GGA-PBE run on Al2B3N5 in R3m, no. 160, uniaxial strain ε = -1.5% along [0001] finished: hole eff. mass (directional harmonic avg.) = 1.092 m_0
PW91 run on Ag5CuSn2 in Pmm2, +1.5% uniaxial strain along [100] finished: DOS near E_F (about ±0.2 eV) = 0.261 states/eV per atom
HSE06@PBE run on SnSiO4 in Pc, +3% uniaxial strain along [010] finished: calculated E_gap = 4.94 eV
PBE+U run on VCr2AlO6 in R3, no. 146, biaxial ε_∥ = +2%, (0001) plane (remark: not the ground state) finished: magnetization M = 0.80 μB per atom
PET-OMAD-S (machine-learned potential) run on CrN in P-6m2, -1.2% biaxial strain in the (11-20) plane finished: E_strained − E_unstrained = 4.981 meV/atom, avg. in-plane stress (+ = tension) = -8.715 GPa
GGA-PBEsol run on PdTa2S4Se2, 2D form finished: DOS near E_F (about ±0.2 eV) = 0.140 states/eV per atom
GGA-PBE run on 3C-elemental silver finished: DOS near E_F (about ±0.2 eV) = 0.275 states/eV per atom, mean Fermi velocity ⟨v_F⟩ = 13.91 10⁵ m/s
GGA-PBEsol run on Sn4Si3C in P3m1, no. 156 finished: average volume per atom = 24.2 Å³ per atom
PET-MAD-S 1.6 (machine-learned potential) run on GeInSbS4 in I-4m2, no. 119 finished: E_form = -0.33 eV atom⁻¹
CHGNet 0.3.0 (machine-learned potential) run on InGaCdO4 in R3m, no. 160 finished: lowest Γ-point phonon frequency excluding acoustic modes (imaginary reported as negative) = 61.63 cm-1
GGA-PBEsol run on ordered Ba0.5Sr0.5Ti0.5Hf0.5O3 in I-4, no. 82, biaxial ε_∥ = +2%, (110) plane finished: E_strained − E_unstrained = 10.84 meV/atom, avg. in-plane stress (+ = tension) = 6.441 GPa
GGA-PBE run on HfTiN in Cmmm, no. 65, biaxial ε_∥ = -2%, (010) plane finished: average volume per atom = 13.5 Å³ per atom